{"compound": "OH-covered m-HfO₂(-111) (terminal hydroxyls: 2.3 nm⁻², bridging hydroxyls: 2.3 nm⁻²)", "system": "MoO2Cl2 adsorbed on a full inhibitor layer of (dimethylamino)trimethylsilane (bound by SiMe3(NMe2) + H* → SiC3H9* + C2H7N; 3.1 per nm²), less one molecule per cell,, slab cell with a surface area of 1.31 nm²", "method": "r2SCAN+rVV10", "remark": "the reference layer relaxed to a lower form", "shortest adsorbate–surface O–Hf distance (O of the adsorbate, Hf of the surface) [Å]": 2.24, "shortest adsorbate–surface Cl–Hf distance (Cl of the adsorbate, Hf of the surface) [Å]": 2.57, "shortest adsorbate–surface Mo–O distance (Mo of the adsorbate, O of the surface) [Å]": 1.98, "height of the precursor Mo atom above the topmost heavy atom of the undisturbed layer [Å]": -2.0, "net molecular charge in the adsorbed state (Bader partitioning) [e]": -0.24}
{"compound": "bare tungsten(110)", "system": "dimethylbis(methylcyclopentadienyl)hafnium adsorbed on a full inhibitor layer of butanethiol (bound by BuSH → C4H9S* + ½ H2; 6.1 per nm²), slab cell with a surface area of 1.48 nm²", "method": "r2SCAN+rVV10", "minimum molecule–inhibitor H–H distance [Å]": 2.26, "height of the precursor Hf atom above the topmost heavy atom of the undisturbed layer [Å]": 4.1, "net molecular charge in the adsorbed state (Bader partitioning) [e]": 0.00}
{"compound": "clean (100) surface of TiN", "system": "reaction [C12H28NSi]* + Ru(EtCp)2 → EtCp* + [C12H28NSi]Ru(EtCp)* (Ru(EtCp)2 = bis(ethylcyclopentadienyl)ruthenium) at a full inhibitor layer of (dimethylamino)dimethyl(octyl)silane (bound by SiMe2(nOct)(NMe2) → SiC12H28N* + ½ H2; 1.1 per nm²), A = 1.78 nm², P = 10 Pa", "method": "transition-state theory on rev-vdW-DF2//r2SCAN+rVV10", "remark": "not checked against measurements; from a constrained structure, not a true saddle; its electronic state is in doubt; the final products' energy is unknown; with estimated vibrations", "log10 of the site-normalised net rate (s⁻¹) at 150 °C, parallel reactions not considered": -56.5, "log10 of the site-normalised net rate (s⁻¹) at 250 °C, parallel reactions not considered": -45.9, "log10 of the site-normalised net rate (s⁻¹) at 350 °C, parallel reactions not considered": -38.7}
{"compound": "bare ruthenium(0001)", "system": "reaction Ru(tmm)(CO)3 → Ru(tmm)(CO)2* + CO* (Ru(tmm)(CO)3 = tricarbonyl(trimethylenemethane)ruthenium) at a full inhibitor layer of FC6H4NH2 (bound by FC6H4NH2 → C6H5NF* + ½ H2; 2.5 per nm²), slab cell with a surface area of 1.57 nm²", "method": "r2SCAN+rVV10", "remark": "not checked against measurements; the inhibitors move aside, over an unknown barrier", "energy of the adsorbed products relative to the separated reactants [eV]": -1.21}
{"compound": "(101) surface of α-cristobalite SiO₂ with 4.9 single Si-OH groups per nm²", "system": "reaction O-H* + Mo(PhEt)2 → O-Mo(PhEt)(PhEt·H)* (Mo(PhEt)2 = bis(ethylbenzene)molybdenum), slab cell with a surface area of 1.63 nm²", "method": "rev-vdW-DF2//r2SCAN+rVV10", "remark": "not checked against measurements", "energy of the adsorbed products relative to the separated reactants [eV]": -0.52}
{"compound": "bare copper(111)", "system": "tricarbonyl(1,3-cyclohexadiene)ruthenium adsorbed on a full inhibitor layer of 3-hexyne (bound by hexyne → C6H9* + ½ H2; 2.7 per nm²), less one molecule per cell,, slab cell with a surface area of 1.48 nm²", "method": "r2SCAN+rVV10", "remark": "not checked against measurements; the inhibitors move aside, over an unknown barrier", "ΔE_ads for the molecularly adsorbed state (negative = stable) [eV]": -0.86}
{"compound": "bare molybdenum(110)", "system": "reaction Mo(CO)6 → Mo(CO)5* + CO* at a full inhibitor layer of octylphosphonic acid (bound by OctPO3H2 → PC8H18O3* + ½ H2; 5.9 per nm²), less one molecule per cell,, slab cell with a surface area of 1.54 nm²", "method": "optB88-vdW//r2SCAN+rVV10", "remark": "not checked against measurements; other bonds change too; the inhibitors move aside, over an unknown barrier; the reference layer relaxed to a lower form; the top may be a constrained point on the way into the layer", "TS energy relative to separated reactants [eV]": 4.27, "ΔE‡ shift of the TS level by the inhibitor (inhibited − uninhibited, best site on each) [eV]": 8.59}